{"formula": "IrRu₄Zr₅", "sg": "P4/mmm", "xc": "DFT (r2SCAN)", "unscreened plasma energy of free electrons [eV]": 4.33, "least unscreened plasma energy over polarisations [eV]": 4.06, "lowest plasmon [eV]": 11.76, "sunlight absorbed by an opaque piece [%]": 44, "daylight through a 10 nm film [%]": 25, "width of hyperbolic range [eV]": 0.00}